Simulation summary

When the (1 1 0) face of magnesium gold bismuth telluride (MgAuBiTe3) (P2_1/m, #11) (7.8 Å thick layer) is calculated with SevenNet-0 (machine-learned potential), the surface energy is 0.06 J/m2.